tetragonal TaBaAsO2 (P4/mmm, #123) by TPSS → average DOS within approximately ±0.2 eV of the Fermi level 0.191 states/eV per atom